{"formula": "ZrNbAs", "sg": "I4/mmm", "xc": "r2SCAN meta-GGA", "density of states at the Fermi level [per eV per atom]": 0.49}
{"formula": "HfVMn", "sg": "Amm2", "xc": "r2SCAN meta-GGA", "density of states at the Fermi level [per eV per atom]": 0.92}